Calculated properties

α-cristobalite AlPO4 by DD-RSH-CAM => calculated difference between the lowest direct and fundamental band gaps (E_dir − Eg) in DD-RSH-CAM 0.00 eV
Ba2Sr3(BO3)3Cl [Pnma] by DD-RSH-CAM with spin-orbit coupling => calculated difference between the lowest direct and fundamental band gaps (E_dir − Eg) in DD-RSH-CAM 0.12 eV